DFT results

rhombohedral Sr₂CuSi (space group No. 160); r2SCAN+rVV10; energy cost of exfoliation per unit area (ΔE_exf): 53.2 meV/Å²; exfoliation energy per unit area without the van der Waals term: 45.4 meV/Å²
cubic NiCu₃ (space group No. 221), (111) facet; r2SCAN; H₂S adsorption energy ΔE_ads in the molecular state from r2SCAN: -0.81 eV
trigonal MnGeTeO₆ (space group No. 149); r2SCAN+U; volume per atom: 11.3 Å^3/atom
Ba3Hf2O7 (space group I4/mmm); a learned potential, on slabs that it relaxed and DFT didn't; weighted surface energy ⟨γ⟩ from the Wulff construction (slabs optimised with an ML potential, not with DFT): 1.02 J m-2; percentage area of the dominant form in the equilibrium habit, from slabs optimised with a machine-learned interatomic potential and not DFT: 46 %; Wulff shape flatness (MLIP-relaxed slabs, no DFT relaxation): 1.69; equilibrium morphology elongation (slabs optimised with an ML potential, not with DFT): 1; Wulff shape sphericity (MLIP-relaxed slabs, no DFT relaxation): 0.84
triclinic Na₆(CO₃)₂S (space group No. 2); r2SCAN; E_form: -1.67 eV atom⁻¹
hexagonal MgZr₇Al₆ (space group No. 187); r2SCAN; bulk modulus K: 106 GPa
Ca4GeSi (space group P21/m), (100) surface; r2SCAN (remark: on (100), N next to Ca, H to Si); dissociative chemisorption energy of NH₃ with fragments on neighbouring sites at the r²SCAN level: -1.51 eV
corundum-type Ti2O3 (space group R-3c), (11-20) surface; r2SCAN; work function Φ: 3.78 eV [observed: Ti2O3 (R-3c): work function = 3.9 eV (single crystal, (10-12) face, UHV cleaved)]